Calculated properties

compound, space group, method, ΔHf [eV/atom]
ordered Ge₂AsBr₀.₅I₀.₅, No. 8, PET-MAD-S 1.6 (machine-learned potential), 0.0